Computed values

[GGA-PBEsol] MoAu5 (P-62m, No. 189), +1% biaxial strain in the (0001) plane: density of states within about 0.2 eV of the Fermi energy = 0.567 states/eV per atom, DOS spin polarization near EF = 16.91 %, maximum site-projected spin moment = 0.648 Bohr magnetons, elastic strain energy = 3.560 meV/atom, half-trace of the in-plane stress tensor (compression negative) = 3.060 GPa